Simulation summary

Compound & Symmetry & Case & Functional & Remark & Result \\
\hline
Cs$_{4}$RhO$_{4}$ & I4/m & substitutional F on the O site, 1 in 16 & DFT-LDA & not the ground state & net spin magnetisation per cell 9 Bohr magnetons; largest atomic spin magnetic moment 1.498 Bohr magnetons \\
Cd$_{2}$ZnSeTe$_{2}$ & I$\bar{4}$m2 & - & PET-MAD-S 1.6 (machine-learned potential) & - & B$_{0}$ 44 GPa \\